Simulation summary

- positively charged hydrogen interstitial bound to N at the 180° domain wall on the (21-30) plane of wurtzite AlN, kinked IDB*, kink spacing 2½ cells, migrating by kink motion, charge state +1, one defect per 123 Å² of wall: LDA on r²SCAN+rVV10 geometries (remark: not checked against measurements; a lower path may be missing; uncorrected for its images' field, which can attract the wall) activation energy of the single wall step that crosses the defect, taken in the easier direction 0.925 eV, migration barrier for the domain-wall step through the defect, harder direction 0.926 eV, overall barrier to wall passage through the defect, lower-barrier direction 2.023 eV, overall activation energy for the domain wall to cross the defect, harder direction 2.081 eV
- tantalum substituting for titanium at the 180-degree domain wall on (100) in tetragonal BaTiO3, biaxially clamped to SrTiO3 along a and b, defect charge state +1, located at (0.5, 0.5, 0.5) of the paraelectric parent cell, periodic wall area 65 Å² per defect, wall moved without bending: PBEsol on r²SCAN+rVV10 geometries (remark: not checked against measurements; uncorrected for its images' field, which can attract the wall) activation energy of the single wall step that crosses the defect, taken in the easier direction 0.235 eV, migration barrier for the domain-wall step through the defect, harder direction 0.236 eV